Calculated properties

TaSn2S2Se4 (space group C2/m), sheet, 2 layers | SG4 | work function φ: 5.2 eV
Pd2Ni6N, (111) film, about 8 Å thick (on the ordered crystal's own axes), with V for the outermost Ni | LDA | work function φ: 4.9 eV
SrIn5 (space group Cmmm), (100) surface, 4.7 Å film | HISS (remark: doubtful) | work function φ: 3.7 eV
V4CrMn (space group P4/mmm), (110) surface, 8.1 Å film | LDA | work function φ: 4.5 eV